Calculated properties

| Compound | Symmetry | Theory | Lowest optical-branch frequency at the BZ center (negative for an imaginary mode) [1/cm] | Lattice thermal conductivity at room temperature, averaged over x, y and z [W/mK] | Basal-plane (⊥ c) lattice thermal conductivity at room temperature [W/mK] | Mean κ_lat of the monoisotopic crystal at room temperature [W/mK] |
|---|---|---|---|---|---|---|
| Ga2In3As2Sb3 | R3m | r2SCAN | 29.25 | 13.28 | 14.69 | 13.38 |